{"compound": "tetragonal Zr-Mn-Al compound ZrMn4Al8", "space_group": "I4/mmm, #139", "system": "at p = 4 GPa", "method": "DFT (r2SCAN)", "electronic density of states near the Fermi level (within about 0.4 eV) [states/eV per atom]": 0.511}
{"compound": "orthorhombic WVO4 (tungsten vanadium oxide)", "space_group": "Cmmm, #65", "system": "ferromagnetic (001) sheets with alternating magnetization", "method": "DFT (PBEsol)", "electronic density of states near the Fermi level (within about 0.4 eV) [states/eV per atom]": 0.562, "max. atomic spin moment ms [μ_B]": 1.321}
{"compound": "IrAl", "space_group": "R-3m", "method": "DFT (PBEsol)", "electronic density of states near the Fermi level (within about 0.4 eV) [states/eV per atom]": 0.502}
{"compound": "orthorhombic Ta2W3Ge2Si8", "space_group": "Fmm2, #42", "system": "under biaxial strain of +3% in the (001) plane", "method": "r2SCAN+SOC", "electronic density of states near the Fermi level (within about 0.4 eV) [states/eV per atom]": 0.241}
{"compound": "orthorhombic ZrVO4 (zirconium vanadium oxide)", "space_group": "Pmc2_1, #26", "system": "non-spin-polarized", "method": "DFT (PBEsol)", "electronic density of states near the Fermi level (within about 0.4 eV) [states/eV per atom]": 0.403, "energy difference E − EFM (reference initialized as FM) [meV per V atom]": 105.1}
{"compound": "tetragonal Ni-Ga compound NiGa4", "space_group": "I4/mmm, #139", "method": "DFT (PBE)", "electronic density of states near the Fermi level (within about 0.4 eV) [states/eV per atom]": 0.438}
{"compound": "tetragonal Nb-Co-Al compound NbCoAl2", "space_group": "P4/mmm, #123", "system": "ferromagnetic (001) sheets with alternating magnetization", "method": "DFT (PBEsol)", "electronic density of states near the Fermi level (within about 0.4 eV) [states/eV per atom]": 0.725, "max. atomic spin moment ms [μ_B]": 0.844, "energy difference ΔE relative to the calculation started from ferromagnetic (FM) order [meV per Co atom]": -5.99}
{"compound": "Ta3Mo2CrN6", "space_group": "P3m1", "method": "revPBE", "electronic density of states near the Fermi level (within about 0.4 eV) [states/eV per atom]": 0.438}
{"compound": "trigonal Hf4ZrNbN6 (hafnium zirconium niobium nitride)", "space_group": "P3m1, #156", "method": "DFT (r2SCAN)", "electronic density of states near the Fermi level (within about 0.4 eV) [states/eV per atom]": 0.306}
{"compound": "monoclinic SnCd6SeTe6", "space_group": "Cm, #8", "method": "DFT (PBEsol)", "electronic density of states near the Fermi level (within about 0.4 eV) [states/eV per atom]": 0.199}
{"compound": "hexagonal WN (tungsten nitride)", "space_group": "P6_3mc, #186", "method": "DFT (PBE)", "electronic density of states near the Fermi level (within about 0.4 eV) [states/eV per atom]": 0.371}
{"compound": "orthorhombic ZrHfGe2 (zirconium hafnium germanide)", "space_group": "Pmmn, #59", "method": "DFT (PBE)", "electronic density of states near the Fermi level (within about 0.4 eV) [states/eV per atom]": 0.437}